Simulation summary

According to DD-PBE0 on HSE06 geometries, the As_Si–P_Si complex in α-quartz SiO2 in P3221 (charge +1, spin 1/2, about C1 symmetry, nucleus: O with 1 P at 1.53 Å and 1 Si at 1.66 Å, 4.32 Å from the atom with the most spin) (remark: this charge is never the stable one) has a ¹⁷O Fermi contact term of -8.34 MHz, a uniaxial hyperfine constant b of the oxygen-17 nucleus (A∥ = a + 2b) of -3.06 MHz, a ¹⁷O CQ of -7.31 MHz and a Voronoi spin population of the atom of 0.016 electrons.

According to PBEsol on HSE06 geometries, the point defect W_Hf in monoclinic HfO2 (charge +1, spin 1/2, about C1 symmetry, nucleus: O with 1 W at 2.05 Å and 3 Hf at 2.18 to 2.29 Å, 2.05 Å from the atom with the most spin) has a ¹⁷O Fermi contact term of 1.18 MHz, a uniaxial hyperfine constant b of the oxygen-17 nucleus (A∥ = a + 2b) of -3.28 MHz, a ¹⁷O CQ of -2.16 MHz and a Voronoi spin population of the atom of 0.028 electrons.